First-principles data

the cubic sodium bismuthide(110) surface (10.7 Å thin film) was studied in PBE, where its WF equals 3.46 eV. A thin (100)-oriented layer of Ta-W compound TaW (roughly 11 Å in thickness, outermost W sites occupied by Ru) was studied in PBEsol, where its WF equals 4.06 eV. The (110) facet of ruthenium mercury silicide Ru2HgSi (No. 123) (8.3 Å thin film) was studied in PBE, where its WF equals 4.70 eV. Within r²SCAN, the (001) surface of PdSi (P4/nmm) (15.1 Å film) is found to have a WF of 4.13 eV. The (001) facet of tungsten molybdenum silicide WMo2Si6 (No. 21) (19.7 Å thin film) was studied in RPBE, where its WF equals 4.27 eV. The (0001) surface of Re (P63/mmc) (11.2 Å film) was studied in PBE, where its WF equals 5.06 eV. Experimentally, Re (hcp, P63/mmc) has a work function of 5.5 eV ((0001) face, highest reported value). A 2D form of InBiPCl (No. 160) (1L) was studied in r2SCAN+D3(BJ) (remark: doubtful), where its WF equals 5.13 eV. the TiTaSiGe(100) surface (No. 59) (3.6 Å thin film) was studied in PBE, where its WF equals 4.01 eV. Within LDA, the cadmium tin arsenide(11-20) surface (No. 166) (6.0 Å thin film) is found to have a WF of 4.64 eV. Within PBE, a N_C center in a sheet of carbon (1 out of 32) is found to have a WF of 3.58 eV. The (100) surface of LaRhSi3 (I4mm) (6.4 Å film) was studied in r²SCAN, where its WF equals 3.88 eV. the L12 HfRh3(111) surface (9.1 Å thin film) was studied in PBE, where its WF equals 4.61 eV. Within PBE, a (110) film of RuNiAl2 (about 10 Å thick, with Ti for the outermost Al) is found to have a WF of 4.70 eV. The (001) facet of Pd-Ni-Al compound PdNi5Al6 (No. 12) (18.4 Å thin film) was studied in BLYP, where its WF equals 4.08 eV. Within PBEsol, the (110) facet of Mn-Zn compound MnZn (No. 221) (10.4 Å thin film) is found to have a WF of 4.76 eV. the AlB2-type lutetium diboride(11-20) surface (No. 191) (9.6 Å thin film) was studied in rev-vdW-DF2, where its WF equals 3.66 eV.